Simulation summary

compound & system & theory & remark & result \\
\hline
amorphous phase of In-Ga-Zn-O with 1:3:6 cation stoichiometry & O atom (neighbours Zn at 1.97 Å (which has 4 O), Ga at 2.02 Å (5 O), Zn at 2.10 Å (5 O), In at 2.16 Å (6 O)), defect-free, melt-quenched sample 5, broadened by 1 eV, energy scale aligned to the experimental peak of ZnO & r²SCAN with half a core hole & not checked against measurements; a learned potential made the glass & maximum cross-section σ_max of the 1st of 2 O K-edge absorption peaks 1.00 Mb; cross section at the 2nd of 2 maxima in the O K-edge NEXAFS 0.90 Mb \\
amorphous In2O3 & O atom (neighbours In at 2.10 Å (which has 4 O), In at 2.17 Å (5 O), In at 2.24 Å (6 O), In at 2.41 Å (5 O); 2.57 Å from the defect) at an O vacancy (charge +2; the missing O was bonded to 3 In; nearest metals In at 2.2 Å, In at 2.4 Å, In at 2.6 Å, In at 3.0 Å and In at 3.4 Å), broadened by 1 eV, energy scale aligned to the experimental peak of ZnO & r²SCAN with a full core hole & not checked against measurements; a learned potential made the glass & σ_peak of the O K-edge absorption (single peak) 1.24 Mb \\
amorphous gallium zinc oxide with an atomic Ga:Zn ratio of 1:2 & O atom (neighbours Ga at 1.84 Å (which has 4 O), Zn at 2.05 Å (4 O), Zn at 2.05 Å (4 O), Zn at 2.09 Å (4 O)), defect-free, melt-quenched sample 5, broadened by 1 eV, energy scale aligned to the experimental peak of ZnO & LAK with a full core hole on r²SCAN geometries & not checked against measurements; a learned potential made the glass & σ_peak of the O K-edge absorption (single peak) 1.31 Mb \\
amorphous In-Ga-Zn oxide (In:Ga:Zn = 2:1:3) & O atom (neighbours Zn at 1.96 Å (which has 5 O), Zn at 2.06 Å (4 O), In at 2.17 Å (5 O), In at 2.31 Å (5 O)), defect-free, quenched sample 7, 1 eV broadening, energy scale calibrated to ZnO's measured peak & r²SCAN with a full core hole & not checked against measurements; a learned potential made the glass & maximum cross-section σ_max of the 1st of 2 O K-edge absorption peaks 1.04 Mb; cross section at the 2nd of 2 maxima in the O K-edge NEXAFS 0.48 Mb \\
amorphous gallium zinc oxide with an atomic Ga:Zn ratio of 5:1 & O atom (neighbours Ga at 1.89 Å (which has 4 O), Ga at 1.93 Å (4 O), Ga at 2.07 Å (4 O); 3.15 Å from the defect) at an O vacancy (charge +2; the missing O was bonded to 2 Ga and 2 Zn; nearest metals Ga at 2.2 Å, Ga at 2.4 Å, Zn at 2.5 Å, Zn at 2.8 Å and Ga at 3.4 Å), broadened by 1 eV, energy scale aligned to the experimental peak of ZnO & LAK with a full core hole on r²SCAN geometries & not checked against measurements; a learned potential made the glass & maximum cross-section σ_max of the 1st of 3 O K-edge absorption peaks 0.97 Mb; cross section at the 2nd of 3 maxima in the O K-edge NEXAFS 1.10 Mb; O K-edge XANES peak cross-section (peak 3 of 3) 0.87 Mb \\
a-InGaZnO4 at a low density of 5.53 g/cm³ & O atom (neighbours Ga at 1.84 Å (which has 4 O), Zn at 2.05 Å (4 O), Zn at 2.14 Å (4 O), Zn at 2.21 Å (5 O)), defect-free, melt-quenched sample 5, broadened by 1 eV, energy scale aligned to the experimental peak of ZnO & LAK with a full core hole on r²SCAN geometries & not checked against measurements; a learned potential made the glass & maximum cross-section σ_max of the 1st of 3 O K-edge absorption peaks 0.86 Mb; cross section at the 2nd of 3 maxima in the O K-edge NEXAFS 0.83 Mb; O K-edge XANES peak cross-section (peak 3 of 3) 0.34 Mb \\
amorphous indium zinc oxide with an atomic In:Zn ratio of 5:1 & O atom (of a hydroxyl; neighbours In at 2.26 Å (which has 6 O), In at 2.30 Å (5 O), In at 2.33 Å (6 O); H at 1.007 Å; 1.01 Å from the defect) at interstitial H (charge +1; as a hydroxyl; nearest metals In at 2.6 Å, In at 2.7 Å, In at 2.8 Å, In at 2.9 Å and In at 3.0 Å), broadened by 1 eV, energy scale aligned to the experimental peak of ZnO & LAK with a full core hole on r²SCAN geometries & not checked against measurements; a learned potential made the glass & maximum cross-section σ_max of the 1st of 3 O K-edge absorption peaks 0.85 Mb; cross section at the 2nd of 3 maxima in the O K-edge NEXAFS 1.22 Mb; O K-edge XANES peak cross-section (peak 3 of 3) 0.35 Mb \\
amorphous indium gallium oxide with an atomic In:Ga ratio of 1:1 & O atom (neighbours Ga at 1.87 Å (which has 4 O), Ga at 2.00 Å (5 O), In at 2.11 Å (4 O), In at 2.56 Å (5 O)), defect-free, melt-quenched sample 5, broadened by 1 eV, energy scale aligned to the experimental peak of ZnO & r²SCAN with a full core hole & not checked against measurements; a learned potential made the glass & maximum cross-section σ_max of the 1st of 2 O K-edge absorption peaks 0.85 Mb; cross section at the 2nd of 2 maxima in the O K-edge NEXAFS 0.95 Mb \\
amorphous indium zinc oxide with an atomic In:Zn ratio of 1:3 & O atom (neighbours Zn at 1.97 Å (which has 5 O), Zn at 2.01 Å (4 O), Zn at 2.07 Å (4 O), In at 2.17 Å (6 O)), defect-free, melt-quenched sample 7, broadened by 1 eV, energy scale aligned to the experimental peak of ZnO & LAK with a full core hole on r²SCAN geometries & not checked against measurements; a learned potential made the glass & maximum cross-section σ_max of the 1st of 4 O K-edge absorption peaks 0.80 Mb; cross section at the 2nd of 4 maxima in the O K-edge NEXAFS 0.90 Mb; O K-edge XANES peak cross-section (peak 3 of 4) 0.65 Mb; O K-edge NEXAFS peak height (absolute cross section, 4th of 4 peaks) 0.40 Mb \\
amorphous In-Ga-Zn oxide (In:Ga:Zn = 1:4:1) & O atom (neighbours Ga at 1.85 Å (which has 4 O), Zn at 1.97 Å (4 O), Ga at 2.09 Å (5 O), In at 2.21 Å (5 O)), defect-free, quenched sample 5, 1 eV broadening, energy scale calibrated to ZnO's measured peak & r²SCAN with a full core hole & not checked against measurements; a learned potential made the glass & maximum cross-section σ_max of the 1st of 3 O K-edge absorption peaks 1.24 Mb; cross section at the 2nd of 3 maxima in the O K-edge NEXAFS 0.74 Mb; O K-edge XANES peak cross-section (peak 3 of 3) 0.36 Mb \\
amorphous indium gallium oxide with an atomic In:Ga ratio of 3:1 & O atom (of a hydroxyl; neighbours In at 2.18 Å (which has 6 O), In at 2.20 Å (6 O), In at 2.24 Å (6 O); H at 1.022 Å; 1.02 Å from the defect) at interstitial H (charge +1; as a hydroxyl; nearest metals In at 2.4 Å, In at 2.4 Å, In at 2.8 Å, In at 2.9 Å and In at 2.9 Å), broadened by 1 eV, energy scale aligned to the experimental peak of ZnO & LAK with a full core hole on r²SCAN geometries & not checked against measurements; a learned potential made the glass & maximum cross-section σ_max of the 1st of 2 O K-edge absorption peaks 0.78 Mb; cross section at the 2nd of 2 maxima in the O K-edge NEXAFS 1.43 Mb \\
amorphous indium gallium oxide with an atomic In:Ga ratio of 1:2 & O atom (neighbours In at 2.12 Å (which has 5 O), In at 2.12 Å (6 O), Ga at 2.13 Å (5 O), In at 2.20 Å (6 O)), defect-free, melt-quenched sample 5, broadened by 1 eV, energy scale aligned to the experimental peak of ZnO & r²SCAN with half a core hole & not checked against measurements; a learned potential made the glass & maximum cross-section σ_max of the 1st of 4 O K-edge absorption peaks 0.93 Mb; cross section at the 2nd of 4 maxima in the O K-edge NEXAFS 0.79 Mb; O K-edge XANES peak cross-section (peak 3 of 4) 0.86 Mb; O K-edge NEXAFS peak height (absolute cross section, 4th of 4 peaks) 1.01 Mb \\
amorphous indium gallium oxide with an atomic In:Ga ratio of 1:5 & O atom (neighbours Ga at 1.82 Å (which has 4 O), Ga at 1.86 Å (5 O), Ga at 2.10 Å (5 O); 2.21 Å from the defect) at an O vacancy (charge +2; the missing O was bonded to 3 Ga; nearest metals Ga at 2.0 Å, Ga at 2.0 Å, Ga at 2.3 Å, Ga at 2.8 Å and Ga at 3.0 Å), broadened by 1 eV, energy scale aligned to the experimental peak of ZnO & r²SCAN with half a core hole & not checked against measurements; a learned potential made the glass & maximum cross-section σ_max of the 1st of 4 O K-edge absorption peaks 0.98 Mb; cross section at the 2nd of 4 maxima in the O K-edge NEXAFS 1.12 Mb; O K-edge XANES peak cross-section (peak 3 of 4) 0.72 Mb; O K-edge NEXAFS peak height (absolute cross section, 4th of 4 peaks) 0.60 Mb \\
amorphous phase of In-Ga-Zn-O with 3:1:1 cation stoichiometry & O atom (neighbours In at 2.11 Å (which has 5 O), In at 2.16 Å (5 O), In at 2.26 Å (5 O), In at 2.52 Å (6 O)), defect-free, melt-quenched sample 8, broadened by 1 eV, energy scale aligned to the experimental peak of ZnO & LAK with a full core hole on r²SCAN geometries & not checked against measurements; a learned potential made the glass & maximum cross-section σ_max of the 1st of 4 O K-edge absorption peaks 1.04 Mb; cross section at the 2nd of 4 maxima in the O K-edge NEXAFS 0.53 Mb; O K-edge XANES peak cross-section (peak 3 of 4) 0.79 Mb; O K-edge NEXAFS peak height (absolute cross section, 4th of 4 peaks) 0.35 Mb \\
amorphous phase of In-Ga-Zn-O with 1:3:2 cation stoichiometry & O atom (neighbours Zn at 1.89 Å (which has 3 O), Zn at 1.96 Å (4 O), Zn at 2.00 Å (4 O), Zn at 2.10 Å (4 O); 2.46 Å from the defect) at an O vacancy (charge +2; the missing O was bonded to 1 In, 1 Ga and 2 Zn; nearest metals Ga at 1.9 Å, Zn at 2.3 Å, Zn at 2.3 Å, In at 2.8 Å and Zn at 3.4 Å), broadened by 1 eV, energy scale aligned to the experimental peak of ZnO & r²SCAN with half a core hole & not checked against measurements; a learned potential made the glass & maximum cross-section σ_max of the 1st of 3 O K-edge absorption peaks 0.88 Mb; cross section at the 2nd of 3 maxima in the O K-edge NEXAFS 1.17 Mb; O K-edge XANES peak cross-section (peak 3 of 3) 0.47 Mb \\
amorphous phase of In-Ga-Zn-O with 3:2:1 cation stoichiometry & mean spectrum of 8 random O atoms, defect-free, melt-quenched sample 2, broadened by 1 eV, energy scale aligned to the experimental peak of ZnO & r²SCAN with half a core hole & not checked against measurements; a learned potential made the glass & maximum cross-section σ_max of the 1st of 2 O K-edge absorption peaks 0.91 Mb; cross section at the 2nd of 2 maxima in the O K-edge NEXAFS 0.96 Mb \\
amorphous phase of In-Ga-Zn-O with 2:1:2 cation stoichiometry & O atom (neighbours Ga at 1.90 Å (which has 4 O), Zn at 1.96 Å (4 O), Zn at 2.02 Å (4 O), In at 2.42 Å (5 O)), defect-free, melt-quenched sample 7, broadened by 1 eV, energy scale aligned to the experimental peak of ZnO & r²SCAN with a full core hole & not checked against measurements; a learned potential made the glass & maximum cross-section σ_max of the 1st of 3 O K-edge absorption peaks 1.00 Mb; cross section at the 2nd of 3 maxima in the O K-edge NEXAFS 1.02 Mb; O K-edge XANES peak cross-section (peak 3 of 3) 0.38 Mb \\
amorphous indium gallium oxide with an atomic In:Ga ratio of 2:1 & O atom (neighbours In at 2.15 Å (which has 5 O), In at 2.21 Å (5 O), In at 2.22 Å (5 O), In at 2.38 Å (6 O); 2.33 Å from the defect) at an O vacancy (charge 0; the missing O was bonded to 2 In and 1 Ga; nearest metals Ga at 1.6 Å, In at 2.0 Å, In at 2.6 Å, In at 3.1 Å and In at 3.4 Å), broadened by 1 eV, energy scale aligned to the experimental peak of ZnO & r²SCAN with half a core hole & not checked against measurements; a learned potential made the glass & maximum cross-section σ_max of the 1st of 2 O K-edge absorption peaks 1.55 Mb; cross section at the 2nd of 2 maxima in the O K-edge NEXAFS 0.71 Mb \\
amorphous indium zinc oxide with an atomic In:Zn ratio of 2:1 & O atom (neighbours In at 2.07 Å (which has 5 O), In at 2.12 Å (5 O), In at 2.16 Å (5 O)), defect-free, melt-quenched sample 7, broadened by 1 eV, energy scale aligned to the experimental peak of ZnO & r²SCAN with half a core hole & not checked against measurements; a learned potential made the glass & maximum cross-section σ_max of the 1st of 5 O K-edge absorption peaks 0.99 Mb; cross section at the 2nd of 5 maxima in the O K-edge NEXAFS 1.01 Mb; O K-edge XANES peak cross-section (peak 3 of 5) 1.06 Mb; O K-edge NEXAFS peak height (absolute cross section, 4th of 5 peaks) 0.63 Mb; O K-edge NEXAFS peak height (absolute cross section, 5th of 5 peaks) 0.41 Mb \\
amorphous phase of In-Ga-Zn-O with 2:1:1 cation stoichiometry & O atom (neighbours Ga at 1.88 Å (which has 4 O), Ga at 2.01 Å (4 O), Zn at 2.07 Å (4 O), In at 2.24 Å (5 O); 2.52 Å from the defect) at an O vacancy (charge +2; the missing O was bonded to 2 Ga and 1 Zn; nearest metals Ga at 1.8 Å, Zn at 1.9 Å, Ga at 2.7 Å, Ga at 2.7 Å and Ga at 3.4 Å), broadened by 1 eV, energy scale aligned to the experimental peak of ZnO & LAK with a full core hole on r²SCAN geometries & not checked against measurements; a learned potential made the glass & maximum cross-section σ_max of the 1st of 2 O K-edge absorption peaks 1.38 Mb; cross section at the 2nd of 2 maxima in the O K-edge NEXAFS 0.92 Mb \\
amorphous Ga2O3 & O atom (neighbours Ga at 1.86 Å (which has 4 O), Ga at 1.87 Å (4 O), Ga at 1.92 Å (4 O); 2.07 Å from the defect) at an O vacancy (charge +2; the missing O was bonded to 3 Ga; nearest metals Ga at 2.1 Å, Ga at 2.2 Å, Ga at 3.0 Å, Ga at 3.1 Å and Ga at 3.3 Å), broadened by 1 eV, energy scale aligned to the experimental peak of ZnO & r²SCAN with half a core hole & not checked against measurements; a learned potential made the glass & maximum cross-section σ_max of the 1st of 3 O K-edge absorption peaks 1.06 Mb; cross section at the 2nd of 3 maxima in the O K-edge NEXAFS 1.15 Mb; O K-edge XANES peak cross-section (peak 3 of 3) 0.91 Mb \\
amorphous indium zinc oxide with an atomic In:Zn ratio of 1:5 & O atom (neighbours Zn at 1.95 Å (which has 4 O), Zn at 1.96 Å (4 O), Zn at 1.98 Å (4 O), Zn at 2.04 Å (4 O)), defect-free, melt-quenched sample 1, broadened by 1 eV, energy scale aligned to the experimental peak of ZnO & r²SCAN with half a core hole & not checked against measurements; a learned potential made the glass & maximum cross-section σ_max of the 1st of 2 O K-edge absorption peaks 1.30 Mb; cross section at the 2nd of 2 maxima in the O K-edge NEXAFS 0.49 Mb \\
amorphous phase of In-Ga-Zn-O with 2:2:1 cation stoichiometry & O atom (neighbours In at 2.02 Å (which has 5 O), In at 2.11 Å (6 O), In at 2.15 Å (6 O)), defect-free, melt-quenched sample 8, broadened by 1 eV, energy scale aligned to the experimental peak of ZnO & r²SCAN with half a core hole & not checked against measurements; a learned potential made the glass & maximum cross-section σ_max of the 1st of 3 O K-edge absorption peaks 1.14 Mb; cross section at the 2nd of 3 maxima in the O K-edge NEXAFS 0.91 Mb; O K-edge XANES peak cross-section (peak 3 of 3) 0.45 Mb \\
amorphous gallium zinc oxide with an atomic Ga:Zn ratio of 1:5 & O atom (of a hydroxyl; neighbours Ga at 1.89 Å (which has 4 O), Zn at 1.96 Å (4 O); H at 0.988 Å; 0.99 Å from the defect) at interstitial H (charge +1; as a hydroxyl; nearest metals Ga at 2.3 Å, Zn at 2.6 Å, Ga at 2.7 Å, Zn at 2.9 Å and Zn at 3.1 Å), broadened by 1 eV, energy scale aligned to the experimental peak of ZnO & LAK with a full core hole on r²SCAN geometries & not checked against measurements; a learned potential made the glass & σ_peak of the O K-edge absorption (single peak) 1.65 Mb \\
amorphous indium zinc oxide with an atomic In:Zn ratio of 1:2 & O atom (neighbours Zn at 1.89 Å (which has 4 O), In at 2.06 Å (6 O), In at 2.09 Å (6 O)), defect-free, melt-quenched sample 5, broadened by 1 eV, energy scale aligned to the experimental peak of ZnO & r²SCAN with a full core hole & not checked against measurements; a learned potential made the glass & maximum cross-section σ_max of the 1st of 3 O K-edge absorption peaks 0.80 Mb; cross section at the 2nd of 3 maxima in the O K-edge NEXAFS 0.88 Mb; O K-edge XANES peak cross-section (peak 3 of 3) 0.40 Mb \\
amorphous phase of In-Ga-Zn-O with 2:3:1 cation stoichiometry & O atom (neighbours Ga at 1.80 Å (which has 4 O), Ga at 1.85 Å (4 O), In at 2.28 Å (5 O); 3.38 Å from the defect) at an O vacancy (charge +2; the missing O was bonded to 1 In and 2 Ga; nearest metals Ga at 2.4 Å, In at 2.5 Å, Ga at 3.4 Å, In at 3.4 Å and Ga at 3.4 Å), broadened by 1 eV, energy scale aligned to the experimental peak of ZnO & r²SCAN with half a core hole & not checked against measurements; a learned potential made the glass; includes a lasting rearrangement of the glass & maximum cross-section σ_max of the 1st of 3 O K-edge absorption peaks 0.84 Mb; cross section at the 2nd of 3 maxima in the O K-edge NEXAFS 1.35 Mb; O K-edge XANES peak cross-section (peak 3 of 3) 0.42 Mb \\
amorphous gallium zinc oxide with an atomic Ga:Zn ratio of 2:1 & mean spectrum of 64 random O atoms, undefected, smeared by 1 eV, with the energy correction that puts the ZnO peak at its measured position & r²SCAN with half a core hole & not checked against measurements; a learned potential made the glass & σ_peak of the O K-edge absorption (single peak) 1.07 Mb \\
amorphous phase of In-Ga-Zn-O with 5:1:6 cation stoichiometry & O atom (neighbours Ga at 1.83 Å (which has 4 O), Zn at 1.98 Å (5 O), In at 2.14 Å (6 O), Zn at 2.35 Å (5 O)), defect-free, melt-quenched sample 5, broadened by 1 eV, energy scale aligned to the experimental peak of ZnO & r²SCAN with half a core hole & not checked against measurements; a learned potential made the glass & maximum cross-section σ_max of the 1st of 2 O K-edge absorption peaks 0.95 Mb; cross section at the 2nd of 2 maxima in the O K-edge NEXAFS 1.31 Mb \\
amorphous phase of In-Ga-Zn-O with 1:1:4 cation stoichiometry & O atom (neighbours Ga at 1.85 Å (which has 4 O), Zn at 1.89 Å (4 O), Zn at 1.92 Å (4 O)), defect-free, melt-quenched sample 5, broadened by 1 eV, energy scale aligned to the experimental peak of ZnO & r²SCAN with a full core hole & not checked against measurements; a learned potential made the glass & maximum cross-section σ_max of the 1st of 3 O K-edge absorption peaks 1.17 Mb; cross section at the 2nd of 3 maxima in the O K-edge NEXAFS 0.46 Mb; O K-edge XANES peak cross-section (peak 3 of 3) 0.46 Mb \\
amorphous gallium zinc oxide with an atomic Ga:Zn ratio of 1:1 & O atom (neighbours Ga at 1.81 Å (which has 4 O), Zn at 1.87 Å (4 O), Zn at 2.07 Å (5 O); 2.63 Å from the defect) at an O vacancy (charge +2; the missing O was bonded to 2 Ga and 2 Zn; nearest metals Ga at 2.2 Å, Zn at 2.4 Å, Zn at 2.5 Å, Ga at 2.6 Å and Ga at 3.2 Å), broadened by 1 eV, energy scale aligned to the experimental peak of ZnO & r²SCAN with a full core hole & not checked against measurements; a learned potential made the glass & maximum cross-section σ_max of the 1st of 3 O K-edge absorption peaks 1.02 Mb; cross section at the 2nd of 3 maxima in the O K-edge NEXAFS 0.48 Mb; O K-edge XANES peak cross-section (peak 3 of 3) 0.43 Mb \\
amorphous In-Zn oxide (In:Zn = 1:1) & O atom (neighbours Zn at 1.87 Å (which has 3 O), Zn at 1.94 Å (4 O), Zn at 2.03 Å (4 O), Zn at 2.14 Å (4 O); 2.28 Å from the defect) at an O vacancy (charge +2; the missing O was bonded to 1 In and 2 Zn; nearest metals Zn at 2.1 Å, Zn at 2.1 Å, In at 2.5 Å, In at 3.4 Å and Zn at 3.5 Å), 1 eV broadening, energy scale calibrated to ZnO's measured peak & r²SCAN with half a core hole & not checked against measurements; a learned potential made the glass & maximum cross-section σ_max of the 1st of 3 O K-edge absorption peaks 1.26 Mb; cross section at the 2nd of 3 maxima in the O K-edge NEXAFS 0.58 Mb; O K-edge XANES peak cross-section (peak 3 of 3) 0.55 Mb \\